zircon-type YbVO₄, substitutional Ti impurity at the Yb site (Ti_Yb), 1 in every 6 substituted by HSEsol → maximum local spin moment 0.988 Bohr magnetons